Formula; Symmetry; System; Theory; Result; expt.
tetragonal Bi₃O₄Cl; P4/mmm, no. 123; same cell size and shape as Bi₃O₄Br; HSE; theoretical band gap 2.16 eV; unstrained Bi3O4Cl (phase not stated): band gap = 2.8 eV
Sb2O3; R-3c; -; r²SCAN; energy of formation -1.28 eV per atom; Sb2O3 (phase not stated): formation enthalpy = -708.8 kJ/mol (298 K)